Computed values

At the revTPSS level, PbLaFe$_2$O$_6$ (space group R32) shows an average DOS within approximately ±0.2 eV of the Fermi level of 0.353 states/eV per atom, a spin polarization near the Fermi level of -49.23 % and a maximum spin magnetic moment on a single atom of 2.797 μ_B.

At the PBE level, AuAg$_2$In$_3$ (space group Amm2) shows an average DOS within approximately ±0.2 eV of the Fermi level of 0.293 states/eV per atom.

At the LAK level, A15 Nb3Pb (space group Pm-3n) shows an average DOS within approximately ±0.2 eV of the Fermi level of 1.219 states/eV per atom.

At the PBE level, Cr3NiO6 (space group R3) (on the lattice of Ti3NiO6) (remark: doubtful) shows an average DOS within approximately ±0.2 eV of the Fermi level of 0.590 states/eV per atom and a spin polarization near the Fermi level of 99.89 %.

According to PBE, TaSi2 (space group P6/mmm) (remark: doubtful) has an average DOS within approximately ±0.2 eV of the Fermi level of 0.394 states/eV per atom and a mean carrier speed at the Fermi energy of 9.091 10⁵ m/s.

According to LDA, tungsten has an average DOS within approximately ±0.2 eV of the Fermi level of 0.473 states/eV per atom, a mean carrier speed at the Fermi energy of 8.515 10⁵ m/s, a Hill shear modulus of 157.9 GPa, a VRH Young's modulus of 411.1 GPa, a C11 of 582.4 GPa and a C12 of 226.5 GPa. Measurements on it find a shear modulus of 160 GPa (298 K, annealed), a Young's modulus of 415 GPa (polycrystal, annealed, 99.5 wt% W), a C11 of 522.7 GPa (bcc, 298 K) and a C12 of 205 GPa (single crystal, 293 K).

According to LDA, Au$_2$AgSn (space group P-6m2) has an average DOS within approximately ±0.2 eV of the Fermi level of 0.469 states/eV per atom and a mean carrier speed at the Fermi energy of 8.135 10⁵ m/s.

At the PBEsol level, Hf$_5$CN$_4$ (space group I4/mmm) (-4.5% uniaxial strain along [110], other dimensions held) shows an average DOS within approximately ±0.2 eV of the Fermi level of 0.254 states/eV per atom.

At the PBEsol level, NbWMoSi$_6$ (space group Fmm2) (+0.8% biaxial strain in the (001) plane) shows an average DOS within approximately ±0.2 eV of the Fermi level of 0.296 states/eV per atom, a strain energy E$_s$ of 2.827 meV atom⁻¹ and a direction-averaged in-plane stress σ$_{ip}$ (positive for tension) of 4.165 GPa.

According to PBE+rVV10L, VNbO$_4$ (space group Cmmm) has an average DOS within approximately ±0.2 eV of the Fermi level of 0.545 states/eV per atom, a spin polarization near the Fermi level of 82.52 % and a maximum spin magnetic moment on a single atom of 1.477 μ_B.

According to SCAN, NbTi$_3$Si$_4$ (space group Pmmm) has an average DOS within approximately ±0.2 eV of the Fermi level of 0.505 states/eV per atom.

At the PBE level, IrNi$_3$Si$_4$ (space group R3) shows an average DOS within approximately ±0.2 eV of the Fermi level of 0.287 states/eV per atom.